Computed values

[HSE06] a Si dangling bond (backed by two C and one O) near the interface of SiO2 on 3C-SiC(001), 0.7 Å into the 3C-SiC from interface 1 (remark: one site in one model; shallow levels aren't counted): stable charge with the Fermi level at the VBM of 3C-SiC = 1 e, stable charge with the Fermi level at the CBM of 3C-SiC = 0.00 e
[r2SCAN+rVV10] 4H-SiC(0001) with each top Si singly capped by H, 9.2 H per nm² of which are replaced by Cl, 0.98 nm² cell (remark: a rebuilt layer, which a real surface needn't reach; on the hexagonally stacked one of this polytype's two terraces): mean Bader charge before modification of surface Si bonded to 1 Cl of the added atoms = 2.87 e, mean QTAIM (Bader) atomic charge of surface Si in the modified surface, 1 added Cl attached = 2.92 e, dbb(Si–C), mean over intact back bonds, before modification, surface Si bonded to 1 added Cl = 1.879 Å, mean bond distance from surface Si carrying 1 added Cl to its back-bonded C neighbors, intact bonds, after modification = 1.876 Å
[transition-state theory with Eckart tunneling on ωB97M-V//ωB97X-D3(BJ)] the gas-phase abstraction Mo((CH3)3CN)2(N(CH3)2)2 + OH → Mo(CH3C(CH2)(CH3)N)((CH3)3CN)(N(CH3)2)2 + H2O (remark: not checked against measurements; overstated, as the saddle lies below the reactants): log10 of the high-pressure-limit rate constant (cm³ molecule⁻¹ s⁻¹) at 100 °C = -12.4, log10 of the high-pressure-limit rate constant (cm³ molecule⁻¹ s⁻¹) at 200 °C = -12.7, log10 of the high-pressure-limit rate constant (cm³ molecule⁻¹ s⁻¹) at 300 °C = -12.9, log10 of the high-pressure-limit rate constant (cm³ molecule⁻¹ s⁻¹) at 400 °C = -12.9
[r2SCAN] 3C-SiC (F-43m) with Zn on 6.25% of the C sites (3.0×10²¹ cm⁻³), periodic array of neutral dopants, at the undoped r2SCAN lattice, no spin-orbit coupling (remark: not checked against measurements; one dopant per cell can't show mixed charge states): number of free carriers per dopant atom in the host bands = 0.00
[HSE06 on r2SCAN geometries] amorphous mixed oxide of indium, gallium and zinc in the atomic proportions 1:1:4, O atom (bonded to 1 In, 1 Ga and 2 Zn at 1.88 to 2.24 Å), defect-free, quenched sample 5 (remark: such values missed their lab check; a learned potential made the glass): electric quadrupole coupling constant C_Q of the O-17 nucleus = 3.05 MHz
[ωB97M-V/SMD//B3LYP-D4] second intermediate in the aqueous cleavage of the In-O bond of In(OH)2(H2O)-OSn(OH)3 (a cluster model of an oxide of In, Ga, Zn or Sn, such as IGZO or ITO) by HF2⁻, 3 further explicit waters, etchant at 1 mol/L, a path on which the metal first binds the new group; at this point: with the bond whole and a new group other than water on the metal: bond order (Wiberg) of the In–O linkage to the departing fragment = 0.37
[DD-PBE0 on HSE06 geometries] diamond (carbon), substitutional Ru, charge -1, spin 1/2, about C3v symmetry: total carbon spin population = 0.70 electrons, total ruthenium spin population = 0.30 electrons
[PBEsol] α-cristobalite SiO2(101) with 4.9 single silanols per nm², band of the torsion of OH bonded to Si (one mode per cell) at the reacting site after the step Zn-O-H* + Hf(NMe2)4 → Zn-O-Hf(NMe2)3* + HNMe2 (earlier: ZnMe2 binds at O-H and loses Me as CH4, then H2O replaces the grafted group's Me with OH, releasing CH4), 1.6 nm² cell (remark: not checked against measurements; the product may have lower forms): per-cell infrared absorption intensity for light polarized normal to the surface = 71 km/mol